amorphous InGaZnO<sub>4</sub> containing one interstitial O<sub>2</sub> molecule (at a site beside a void where it rests at charge 0 as a triplet O2 molecule, with O bonded to no metal, and O bonded to Zn at 2.46 Å, Fermi level at the conduction band minimum, against O2 gas) was studied in r2SCAN (remark: a learned potential made the glass; not checked against measurements, and a related check on crystals missed; without dispersion; one site in one model), where its formation energy in charge state 0 equals 0.79 eV, its formation energy in charge state -1 equals -0.16 eV and its formation energy in charge state -2 equals -0.26 eV.

Within rev-vdW-DF2, CH2NH2 adsorbed on Mo(111) (remark: this method missed its lab check) is found to have a formation energy (gas-phase references: CH<sub>4</sub>, NH<sub>3</sub>, H<sub>2</sub>) of 0.05 eV.

Within optB88-vdW//rev-vdW-DF2, CHC(O)CHCO adsorbed on the Ru(10-11) surface (remark: the same calculation in rev-vdW-DF2 missed its lab check) is found to have a formation energy (gas-phase references: CH<sub>4</sub>, H<sub>2</sub>O, H<sub>2</sub>) of 3.76 eV.

c-C(CF<sub>3</sub>)CHC(CF<sub>3</sub>)OSiHO/Rh(111) was studied in r2SCAN+rVV10//rev-vdW-DF2 (remark: the same calculation in rev-vdW-DF2 missed its lab check; the slab's lower magnetic state isn't used), where its ΔE<sub>form</sub> against gas-phase HF, CH<sub>4</sub>, H<sub>2</sub>O, SiH<sub>4</sub> and H<sub>2</sub> equals 5.88 eV.